DFT results

Compound, Space group, Functional, Remark, Result
Cd₄HgSeTe₄, I4̄, PBEsol, -, shear modulus (Hill average) 14.21 GPa; Young's modulus (Hill average) 38.43 GPa; elastic constant C11 59.12 GPa; elastic constant C12 33.65 GPa; elastic constant C13 37.83 GPa; elastic constant C33 54.74 GPa
La₂LuScO₆, P6̄m2, SevenNet-0 (machine-learned potential), -, shear modulus (Hill average) 55.55 GPa; Young's modulus (Hill average) 147.1 GPa; elastic constant C11 214.5 GPa; elastic constant C12 120.3 GPa; elastic constant C13 98.07 GPa; elastic constant C33 194.2 GPa
Sb2Te3Se2, Cm, r2SCAN+D3(BJ), -, shear modulus (Hill average) 8.26 GPa; Young's modulus (Hill average) 20.13 GPa; highest zone-centre vibration of the computed cell 220.3 cm⁻¹; Poisson's ratio (Hill average) 0.219; longitudinal speed of sound in a polycrystal 2.094 km/s; transverse speed of sound in a polycrystal 1.256 km/s
WV2IrO8, Imm2, MACE-MPA-0 (machine-learned potential), doubtful: it relaxed to a cell whose proportions differ from the given one's by over 8%, shear modulus (Hill average) 71.70 GPa; Young's modulus (Hill average) 190.0 GPa; Poisson's ratio (Hill average) 0.325; longitudinal speed of sound in a polycrystal 6.063 km/s; transverse speed of sound in a polycrystal 3.088 km/s; elastic Debye temperature 461.1 K